formula & symmetry & system & theory & remark & result \\
\hline
amorphous In-Ga-Zn-O (In:Ga:Zn = 2:3:1) & - & In atom (neighbours O at 2.07, 2.12, 2.20 and 2.23 Å; H at 1.78 Å; nearest metal Ga at 3.02 Å; 1.78 Å from the defect) at an O vacancy with one H 2.6 Å away (charge -1; as H on metal; the missing O was bonded to 3 In; the metals nearest to the vacant site are In at 1.5 Å, In at 2.0 Å, In at 2.3 Å, Ga at 3.1 Å and Zn at 3.2 Å) & LAK on r²SCAN geometries & such values missed their lab check, which had only other elements; a learned potential made the glass; metals trap two of the electrons, and in HSE06 such forms are almost never as stable as charge +1 & quadrupole coupling constant C_Q of ¹¹⁵In -338 MHz; asymmetry η$_{Q}$ of the quadrupole coupling tensor 0.46 \\
BaF2 & Fm-3m & fluorite-type structure, in shear on (111) along [11-2], other stresses relaxed & r2SCAN meta-GGA & past the first instability in r2SCAN & E$_{strain}$ at shear strain γ = 28% 125.1 meV/atom; E$_{strain}$ at shear strain γ = 31.5% 158.7 meV/atom; E$_{strain}$ at shear strain γ = 35% 197.7 meV/atom \\
Cl/Cu(111) at a coverage of 9.1 atoms/nm² & - & recoil ejection of Cl from the surface, PKA: outermost Cl with 3 Cl–Cu bonds to the surface, E$_{PKA}$ = 3.021 eV, direction: outward normal, cell: 0.66 nm², temperature: 0 K, one trajectory & r²SCAN molecular dynamics & - & peak retarding force on the recoiling chlorine atom 1.72 eV/Å; height gained by the chlorine atom at the force maximum 0.65 angstrom; angle between the flight direction and the surface normal as the Cl comes clear 7 degrees; kinetic energy of Cl parallel to the surface at the moment of escape 0.01 eV; total kinetic energy of the slab atoms at the moment the Cl comes clear 0.18 eV; maximum atomic displacement in the slab as the Cl atom clears the surface 0.35 angstrom \\
a-In-Zn-O (cation ratio In:Zn = 1:3) & - & O atom (bonded to 2 In and 2 Zn; to 3 In and 1 Zn without the defect; 3.77 Å from the defect) at interstitial H (charge -1; as a hydroxyl; nearest metals Zn at 2.3 Å, Zn at 2.4 Å, Zn at 2.4 Å, In at 2.7 Å and Zn at 2.8 Å) & r2SCAN meta-GGA & not checked against measurements; a learned potential made the glass; it may ionize in a larger cell; metals trap two of the electrons, and in HSE06 such forms are almost never as stable as charge +1; includes a lasting rearrangement of the glass; without the cell's charged background, about 0.2 eV higher per unit of positive charge; with the core hole its sign may differ & O 1s BE shift (initial state only) vs. mean O BE of the defect-free film -0.20 eV; O 1s BE shift (initial state only, same atom, defective minus pristine) -0.12 eV \\
Rh(EtCp)(chd) adsorbed on Rh(111) precovered with 5.7 NH per nm² & - & 1.57 nm² cell, chd: 1,3-cyclohexadiene & r²SCAN+rVV10//rev-vdW-DF2 & the same calculation in rev-vdW-DF2 missed its lab check on clean surfaces; the slab's lower magnetic state isn't used & adsorbate binding energy (negative = attractive) -1.24 eV \\
bare amorphous Al2O3 & - & P atom (bonded to 3 H, and to Al of the surface) of intact adsorbed PH3, coverage 0.90 per nm² & r²SCAN+rVV10 & one small patch, and a learned potential made the glass & smallest bonded P–H distance 1.40 angstrom; distance from P to its farthest bonded H neighbor 1.41 angstrom; d(P–Al_surf) 2.59 angstrom; vertical position with respect to the top non-H surface atom prior to adsorption 0.8 angstrom \\
LiF(100) slab & - & ligand transfer F* + GaCl3 → Cl* + GaFCl2, which hands Cl to a top Li atom (originally bonded to 5 F), cell area 1.18 nm² & ωB97M-V//r²SCAN+rVV10 & not checked against measurements; the product has a lower form & ΔE$_{r}$ from isolated reactants to desorbed products 2.29 eV \\
F/Ge(110) at a coverage of one F on every top-layer Ge atom & - & etch step (*Ge)(*GeF)GeF2 + HF(g) → (*GeF)GeF3 + *GeH (HF breaking the Ge-Ge back bond; once the site has reacted with 1 F2), in-plane cell area of 1.36 nm² & HSE06-D3(BJ)//r²SCAN+rVV10 & not checked against measurements & ΔE$_{ads}$ prior to reaction (< 0 when bound) -0.33 eV; product energy relative to the separated reactants -0.21 eV; E(product) − E(separated reactants) at the best site found -0.52 eV \\